Calculated properties

Li6Mg5Al in P3m1, #156 was studied in DFT-PBEsol (remark: doubtful: it includes the strain energy of another functional's geometry), where its E_form equals -0.06 eV/atom.